Simulation summary

[r²SCAN] amorphous In-Ga-Zn oxide (In:Ga:Zn = 2:1:2), O atom (bonded to 2 Ga and 1 Zn; 3.62 Å from the defect) at interstitial H (charge +1; as a hydroxyl; nearest metals Ga at 2.4 Å, In at 2.4 Å, In at 2.7 Å, Zn at 2.8 Å and Zn at 3.0 Å) (remark: not checked against measurements; a learned potential made the glass; without the cell's charged background, about 0.2 eV higher per unit of positive charge; with the core hole its sign may differ): initial-state O 1s core-level shift (CLS) from the mean O binding energy in the defect-free film = 0.16 eV, initial-state O 1s core-level binding energy shift relative to the same atom in the defect-free structure = -0.02 eV
[r²SCAN] low-density a-InGaZnO4 model with ρ = 4.75 g·cm⁻³, O atom (bonded to 2 In and 1 Ga; to 3 In and 1 Ga without the defect; 2.63 Å from the defect) at an O vacancy holding two H (charge 0; as two H on metals; the missing O was bonded to 2 In, 1 Ga and 1 Zn; nearest metals In at 2.0 Å, Ga at 2.3 Å, In at 2.5 Å, Zn at 2.5 Å and Zn at 3.4 Å) (remark: not checked against measurements; a learned potential made the glass; with the core hole its sign may differ): initial-state O 1s core-level shift (CLS) from the mean O binding energy in the defect-free film = 0.12 eV, initial-state O 1s core-level binding energy shift relative to the same atom in the defect-free structure = -0.47 eV
[r²SCAN] In-Ga-Zn oxide (amorphous, 1:1:4 metal atomic ratio), O atom (bonded to 3 In and 1 Zn; 2.80 Å from the defect) at interstitial H (charge +1; as a hydroxyl; nearest metals Ga at 2.5 Å, Zn at 2.5 Å, Zn at 2.6 Å, Zn at 2.7 Å and In at 2.8 Å) (remark: not checked against measurements; a learned potential made the glass; without the cell's charged background, about 0.2 eV higher per unit of positive charge; with the core hole its sign may differ): initial-state O 1s core-level shift (CLS) from the mean O binding energy in the defect-free film = -0.07 eV, initial-state O 1s core-level binding energy shift relative to the same atom in the defect-free structure = 0.06 eV
[r²SCAN] amorphous indium gallium oxide with an atomic In:Ga ratio of 1:1, O atom (bonded to 1 In and 2 Ga; to 2 In and 2 Ga without the defect; 3.88 Å from the defect) at interstitial H (charge -1; as a hydroxyl; nearest metals Ga at 2.4 Å, Ga at 2.5 Å, Ga at 2.5 Å, Ga at 2.8 Å and In at 2.9 Å) (remark: not checked against measurements; a learned potential made the glass; it may ionize in a larger cell; metals trap two of the electrons, and in HSE06 such forms are almost never as stable as charge +1; includes a lasting rearrangement of the glass; without the cell's charged background, about 0.2 eV higher per unit of positive charge; with the core hole its sign may differ): initial-state O 1s core-level shift (CLS) from the mean O binding energy in the defect-free film = -0.29 eV, initial-state O 1s core-level binding energy shift relative to the same atom in the defect-free structure = -0.22 eV
[r²SCAN] amorphous In-Ga-Zn oxide (In:Ga:Zn = 3:1:2), O atom (of a hydroxyl; neighbours Zn at 1.99 Å (which has 5 O), In at 2.21 Å (6 O), In at 2.45 Å (6 O); H at 0.967 Å; 0.97 Å from the defect) at interstitial H (charge +1; as a hydroxyl; nearest metals Zn at 2.5 Å, Ga at 2.5 Å, In at 2.6 Å, In at 2.8 Å and In at 2.9 Å) (remark: not checked against measurements; a learned potential made the glass; without the cell's charged background, about 0.2 eV higher per unit of positive charge; with the core hole its sign may differ): initial-state O 1s core-level shift (CLS) from the mean O binding energy in the defect-free film = 0.80 eV, initial-state O 1s core-level binding energy shift relative to the same atom in the defect-free structure = 1.54 eV
[r²SCAN] In-Ga-Zn oxide (amorphous, 1:1:2 metal atomic ratio), O atom (bonded to 1 In, 1 Ga and 2 Zn; to 1 In, 1 Ga and 1 Zn without the defect; 3.98 Å from the defect) at interstitial H (charge -1; as a hydroxyl; nearest metals Zn at 2.3 Å, Zn at 2.4 Å, In at 2.5 Å, Zn at 2.8 Å and Zn at 3.1 Å) (remark: not checked against measurements; a learned potential made the glass; metals trap two of the electrons, and in HSE06 such forms are almost never as stable as charge +1; without the cell's charged background, about 0.2 eV higher per unit of positive charge; with the core hole its sign may differ): initial-state O 1s core-level shift (CLS) from the mean O binding energy in the defect-free film = 0.30 eV, initial-state O 1s core-level binding energy shift relative to the same atom in the defect-free structure = 0.17 eV
[r²SCAN] In-Ga-Zn oxide (amorphous, 10:1:1 metal atomic ratio), O atom (bonded to 3 In and 1 Zn; 3.96 Å from the defect) at an O vacancy holding one H (charge +1; as H on metal; the missing O was bonded to 3 In; nearest metals In at 2.1 Å, In at 2.3 Å, In at 2.4 Å, In at 2.9 Å and Zn at 3.2 Å) (remark: not checked against measurements; a learned potential made the glass; without the cell's charged background, about 0.2 eV higher per unit of positive charge; with the core hole its sign may differ): initial-state O 1s core-level shift (CLS) from the mean O binding energy in the defect-free film = 0.08 eV, initial-state O 1s core-level binding energy shift relative to the same atom in the defect-free structure = -0.02 eV
[r²SCAN] Ga2O3 (amorphous), O atom (bonded to 4 Ga; 3.14 Å from the defect) at interstitial H (charge -1; as a hydroxyl; nearest metals Ga at 2.6 Å, Ga at 2.6 Å, Ga at 2.8 Å, Ga at 2.8 Å and Ga at 2.9 Å) (remark: not checked against measurements; a learned potential made the glass; metals trap two of the electrons, and in HSE06 such forms are almost never as stable as charge +1; without the cell's charged background, about 0.2 eV higher per unit of positive charge; with the core hole its sign may differ): initial-state O 1s core-level shift (CLS) from the mean O binding energy in the defect-free film = 0.01 eV, initial-state O 1s core-level binding energy shift relative to the same atom in the defect-free structure = 0.14 eV
[r²SCAN] amorphous In-Zn oxide (In:Zn = 1:5), O atom (bonded to 4 Zn; 3.47 Å from the defect) at an O vacancy (charge +2; the missing O was bonded to 4 Zn; nearest metals Zn at 2.0 Å, Zn at 2.4 Å, Zn at 2.4 Å, Zn at 2.5 Å and Zn at 3.2 Å) (remark: not checked against measurements; a learned potential made the glass; includes a lasting rearrangement of the glass; without the cell's charged background, about 0.2 eV higher per unit of positive charge; with the core hole its sign may differ): initial-state O 1s core-level shift (CLS) from the mean O binding energy in the defect-free film = 0.13 eV, initial-state O 1s core-level binding energy shift relative to the same atom in the defect-free structure = 0.33 eV
[r²SCAN] In-Ga-Zn oxide (amorphous, 3:1:1 metal atomic ratio), O atom (bonded to 1 In, 1 Ga and 1 Zn; 3.91 Å from the defect) at interstitial H (charge -1; as a hydroxyl; nearest metals In at 2.5 Å, Zn at 2.7 Å, In at 2.7 Å, In at 2.8 Å and In at 3.1 Å) (remark: not checked against measurements; a learned potential made the glass; it may ionize in a larger cell; metals trap two of the electrons, and in HSE06 such forms are almost never as stable as charge +1; includes a lasting rearrangement of the glass; without the cell's charged background, about 0.2 eV higher per unit of positive charge; with the core hole its sign may differ): initial-state O 1s core-level shift (CLS) from the mean O binding energy in the defect-free film = -0.87 eV, initial-state O 1s core-level binding energy shift relative to the same atom in the defect-free structure = -0.08 eV
[r²SCAN] In-Ga-Zn oxide (amorphous, 1:2:1 metal atomic ratio), O atom (of a hydroxyl; neighbours In at 2.21 Å (which has 6 O), In at 2.25 Å (5 O); H at 0.977 Å; 0.98 Å from the defect) at interstitial H (charge +1; as a hydroxyl; nearest metals Ga at 2.4 Å, In at 2.6 Å, In at 2.7 Å, In at 2.9 Å and In at 3.0 Å) (remark: not checked against measurements; a learned potential made the glass; without the cell's charged background, about 0.2 eV higher per unit of positive charge; with the core hole its sign may differ): initial-state O 1s core-level shift (CLS) from the mean O binding energy in the defect-free film = 0.27 eV, initial-state O 1s core-level binding energy shift relative to the same atom in the defect-free structure = 0.60 eV
[r²SCAN] amorphous In-Ga-Zn oxide (In:Ga:Zn = 5:1:6), O atom (bonded to 1 In and 3 Zn; 3.08 Å from the defect) at an O vacancy holding one H (charge +1; as H on metal; the missing O was bonded to 1 In, 1 Ga and 2 Zn; nearest metals Ga at 1.8 Å, Zn at 2.0 Å, In at 2.1 Å, Zn at 2.7 Å and Zn at 3.0 Å) (remark: not checked against measurements; a learned potential made the glass; without the cell's charged background, about 0.2 eV higher per unit of positive charge; with the core hole its sign may differ): initial-state O 1s core-level shift (CLS) from the mean O binding energy in the defect-free film = -0.03 eV, initial-state O 1s core-level binding energy shift relative to the same atom in the defect-free structure = 0.13 eV
[r²SCAN] amorphous indium gallium oxide with an atomic In:Ga ratio of 3:1, O atom (bonded to 2 In and 1 Ga; 3.42 Å from the defect) (the lower in shift of 2 such) at interstitial H (charge +1; as a hydroxyl; nearest metals In at 2.5 Å, In at 2.7 Å, In at 2.7 Å, Ga at 2.8 Å and Ga at 2.9 Å) (remark: not checked against measurements; a learned potential made the glass; includes a lasting rearrangement of the glass; without the cell's charged background, about 0.2 eV higher per unit of positive charge; with the core hole its sign may differ): initial-state O 1s core-level shift (CLS) from the mean O binding energy in the defect-free film = -0.01 eV, initial-state O 1s core-level binding energy shift relative to the same atom in the defect-free structure = 0.19 eV
[r²SCAN] In-Ga-Zn oxide (amorphous, 2:1:1 metal atomic ratio), O atom (neighbours Ga at 1.83 Å (which has 4 O), Ga at 1.92 Å (4 O), Zn at 2.02 Å (4 O), Zn at 2.03 Å (4 O); 2.63 Å from the defect) at an O vacancy holding two H (charge 0; as two H on metals; the missing O was bonded to 2 Ga and 1 Zn; nearest metals Ga at 1.9 Å, Zn at 1.9 Å, Ga at 2.2 Å, Ga at 2.8 Å and In at 3.6 Å) (remark: not checked against measurements; a learned potential made the glass; includes a lasting rearrangement of the glass; with the core hole its sign may differ): initial-state O 1s core-level shift (CLS) from the mean O binding energy in the defect-free film = -0.15 eV, initial-state O 1s core-level binding energy shift relative to the same atom in the defect-free structure = -0.64 eV
[r²SCAN] In-Ga-Zn oxide (amorphous, 1:3:6 metal atomic ratio), O atom (bonded to 1 Ga and 3 Zn; 3.28 Å from the defect) at interstitial H (charge -1; as a hydroxyl; nearest metals Ga at 2.3 Å, Zn at 2.4 Å, Zn at 2.7 Å, Zn at 2.8 Å and In at 3.0 Å) (remark: not checked against measurements; a learned potential made the glass; metals trap two of the electrons, and in HSE06 such forms are almost never as stable as charge +1; without the cell's charged background, about 0.2 eV higher per unit of positive charge; with the core hole its sign may differ): initial-state O 1s core-level shift (CLS) from the mean O binding energy in the defect-free film = 0.66 eV, initial-state O 1s core-level binding energy shift relative to the same atom in the defect-free structure = 0.29 eV
[r²SCAN] In-Ga-Zn oxide (amorphous, 4:1:1 metal atomic ratio), O atom (bonded to 2 In and 2 Zn; 3.84 Å from the defect) at interstitial H (charge -1; as a hydroxyl; nearest metals Ga at 2.5 Å, In at 2.6 Å, In at 2.7 Å, Ga at 2.8 Å and In at 3.1 Å) (remark: not checked against measurements; a learned potential made the glass; metals trap two of the electrons, and in HSE06 such forms are almost never as stable as charge +1; includes a lasting rearrangement of the glass; without the cell's charged background, about 0.2 eV higher per unit of positive charge; with the core hole its sign may differ): initial-state O 1s core-level shift (CLS) from the mean O binding energy in the defect-free film = 0.06 eV, initial-state O 1s core-level binding energy shift relative to the same atom in the defect-free structure = 0.14 eV